{"formula": "unsupported (100) nanosheet comprising 8 cationic layers of t-Hf0.5Zr0.5O2 (P42/nmc)", "case": "indexed using lattice parameters 3.6, 3.6 and 5.2 Å, alternating planes of hafnium and zirconium, uptake of 1 H2O per 37 Å² cell on each face", "xc": "PBEsol on r²SCAN+rVV10 geometries", "remark": "not checked against measurements", "bulk energy difference ΔE, parent phase minus monoclinic (P21/c) phase [meV per cation]": 106.7}
{"formula": "a free-standing (101) film of 5 cation layers cut from tetragonal (P42/nmc) HfO2", "case": "indexed on a 3.6 × 3.6 × 5.2 Å cell, in-plane lattice relaxed, with areas as cut, bare", "xc": "LDA on r²SCAN+rVV10 geometries", "remark": "not checked against measurements", "bulk energy difference ΔE, parent phase minus monoclinic (P21/c) phase [meV per cation]": 114.6}
{"formula": "a free-standing (100) film of 5 cation layers cut from antipolar orthorhombic (Pbca) ZrO2", "case": "indexed on a 10.1 × 5.3 × 5.1 Å cell, bare", "xc": "LDA on r²SCAN+rVV10 geometries", "remark": "not checked against measurements", "bulk energy difference ΔE, parent phase minus monoclinic (P21/c) phase [meV per cation]": 26.4}